Computed values

formula	space group	system	theory	remark	result
Al2GaP2As	Cm	-	PET-OMat-S (machine-learned potential)	-	lowest ω_opt(Γ) (< 0 if imaginary) 74.65 cm⁻¹
lanthanum iron silicide (LaFeSi)	P4/nmm	uniaxial [001] strain of -3%	DFT (r2SCAN)	-	lowest ω_opt(Γ) (< 0 if imaginary) 97.48 cm⁻¹
RuFeTe2Se2	P2/m	(100)-plane biaxial strain: +0.5%	DFT (r2SCAN)	doubtful	lowest ω_opt(Γ) (< 0 if imaginary) 113.7 cm⁻¹
Ba-Bi compound Ba2Bi	I4/mmm	-	DFT (PBE)	-	cell volume per atom 46.5 Å³/atom
InAlN2	P3m1	+2% biaxial strain in the (11-20) plane	DFT (PBEsol)	doubtful	⟨ε∞⟩ 6.788
Ir-Ni-Co-Al compound Ir2NiCoAl4	Cmmm	-	DFT (PBE)	-	theoretical band-gap energy 0.00 eV
Ru-Ni-Al compound RuNiAl2	P4/mmm	(001)-plane biaxial strain: -1.5%	DFT (PBEsol)	-	DOS within ~0.2 eV of EF 0.346 states/eV per atom; ⟨vF⟩ 5.410 10⁵ m/s; E(ε) − E(0) 6.159 meV per atom; direction-averaged in-plane stress σip (positive for tension) -5.330 GPa
calcium manganese fluoride (CaMnF4)	I4/mcm	(001)-plane biaxial strain: +2.4%	DFT (PBE)	-	maximum spin magnetic moment on a single atom 4.140 μB; E(ε) − E(0) 6.100 meV per atom; direction-averaged in-plane stress σip (positive for tension) 2.914 GPa